Calculated properties

| compound | case | functional | remark | result |
|---|---|---|---|---|
| Ir(111) surface with a 1/4 ML (2×2) oxygen overlayer in fcc hollow sites | surface Ir atom (bonded to 9 Ir, and to Al of the adsorbate; 1.2 Å below the adsorbate-free surface's top heavy atom) beside reacted AlHMe2 (split into CH3Al (on Ir and O), H (on Ir) and CH3 (on O)), at a coverage of 0.98/nm² | RPBE ΔSCF on r2SCAN+rVV10 geometries | its lab check passed, but had no case like this; other products may be lower | binding energy Eb of the iridium 4f7/2 level with respect to the Fermi energy after calibration to one experimental line 60.40 eV; Ir 4f7/2 BE shift from the substrate signal -0.40 eV |
| aqueous [Mn(NH3)5(H2O)]²⁺ | octahedral, sextet | B3LYP-D4/C-PCM with no outer waters | - | O–H bond length for the most positively charged H 0.970 angstrom; zero-point energy correction 550.7 kJ/mol; ligancy of Mn 6 |
| the reaction C2H2* → 2 CH* on Rh(111) precovered with 4.0 N per nm² | 1.01 nm² cell | r2SCAN+rVV10//rev-vdW-DF2 | the same calculation in rev-vdW-DF2 missed its lab check on clean surfaces' barriers; the saddle has no imaginary mode on a rigid slab; DFT didn't follow the whole path; the slab's lower magnetic state isn't used; the clean surface's value is doubtful | difference in gas-referenced transition-state energy between the covered and clean surfaces (covered − clean) 0.31 eV |
| the gas-phase reaction HfI4 → HfI3 + I | - | ωB97M(2)//PBE0-D3(BJ) | not checked against measurements | bond strength as the dissociation enthalpy at T = 298 K 360.2 kJ/mol |
| α-cristobalite SiO2(101) surface with 4.9 single silanol groups per nm² | C atom (in C4H10Al; bonded to 3 H and C; 2.7 Å above the adsorbate-free surface's top heavy atom) of the adsorbed product of the step O-H* + AlEt3 → O-AlEt2* + C2H6, at a coverage of 0.61/nm² | HSE06 ΔSCF on r2SCAN+rVV10 geometries | not checked against measurements; the product may have lower forms | shift in carbon 1s binding energy from that of carbon bonded to 3 H and one C in the gas-phase AlEt3 monomer -0.43 eV |
| amorphous InGaZnO4 | reaction In-O + H2O → In-OH + H-O of one molecule with one In-O bond, at one 2.12 Å bond picked for a low transition state, with the attacked In bonded to 6 O, and the leaving O to 1 Zn and 2 In at angles of 116° and 138° to the bond | r2SCAN+rVV10 | this method missed its lab check on reaction energies; a learned potential made the glass; other bonds change too; the search is unsure in glasses with a metal; the attacked bond doesn't fully break | reaction Gibbs energy at 25 °C and 1 bar partial pressure of each gas 0.03 eV; reaction Gibbs energy at 400 °C and 1 bar partial pressure of each gas 0.67 eV; reaction Gibbs energy at 900 °C and 1 bar partial pressure of each gas 1.48 eV |
| polar o-HfO2 with 12.5% of the cations replaced by Pr and 3.12% of the O sites left vacant as compensation | stress-free, Hf28Pr4O62 SQS supercell, one configuration | r2SCAN+rVV10 | not checked against measurements; the polar phase is strongly distorted; 4f levels left out | calculated bandgap energy (counting any defect levels) 4.43 eV |
| amorphous In-Ga-Zn-O (In:Ga:Zn = 1:3:6) | O atom (neighbours Zn at 1.88 Å (which has 4 O), Zn at 1.91 Å (4 O), In at 2.13 Å (5 O); 2.81 Å from the defect) at an O vacancy (charge +1; the missing O was bonded to 1 Ga and 3 Zn; nearest metals Zn at 1.8 Å, Zn at 2.1 Å, Zn at 2.3 Å, Ga at 2.7 Å and Zn at 2.9 Å) | HSE06 on r2SCAN geometries | not checked against measurements; a learned potential made the glass; this form is never the stable one in HSE06 | isotropic ¹⁷O hyperfine constant a_iso -52.0 MHz; smallest-magnitude principal value of the ¹⁷O hyperfine tensor -43.2 MHz; principal ¹⁷O hyperfine coupling constant of intermediate magnitude -43.5 MHz; principal value of A(¹⁷O) with the largest magnitude -69.3 MHz |
| zincblende SiGe | V(Si) defect, alloy with ordered site occupancy, spin-only moment 2 μ_B at charge state -2, 1 μ_B at charge state -3 | HISS | the spin is unsure; one charge would lose its carrier to a band; such values missed their lab check | vertical photoionization energy for electron emission from charge state -3 0.17 eV; photon energy of vertical emission on hole capture at charge -3, if radiative 1.19 eV |
| isolated Ga⁰–Cs⁰ atom pair | pair energy minus the sum of the isolated-atom energies, lowest state found | scalar-relativistic MP2 | not checked against measurements | interaction potential at an internuclear distance of 1.6 Å 20.43 eV; interaction potential at an internuclear distance of 1.8 Å 10.29 eV; interaction potential at an internuclear distance of 2 Å 5.190 eV; interaction potential at an internuclear distance of 2.2 Å 2.496 eV; interaction potential at an internuclear distance of 2.4 Å 1.028 eV; interaction potential at an internuclear distance of 2.6 Å 0.237 eV |
| cleavage of the Ge–H bond in the germanium cluster model Ge(GeH3)2F–H by HF in aqueous solution | 3 additional explicit H₂O, etchant at 1 mol L⁻¹, associative reaction path | ωB97M-V/C-PCM//B3LYP-D4 | this method missed its lab check; the change with temperature is unreliable; ωB97M-V's barriers for Ge and SiGe are far above those from measured etch rates | lg(k/s⁻¹) per bond from Eyring theory at 80 °C and c(etchant) = 1 mol/L -7.8 |
| As dopant on the N sublattice at the (21-30)-plane 180° domain wall in wurtzite GaN | IDB*-type boundary kinked every 2½ cells, advancing by displacement of its kinks, defect in the 0 charge state, 87 Å² of wall per defect | r2SCAN on r2SCAN+rVV10 geometries | not checked against measurements | Eb to the domain wall (positive if attractive) 0.042 eV; defect energy offset between the two domains, magnitude 0.000 eV |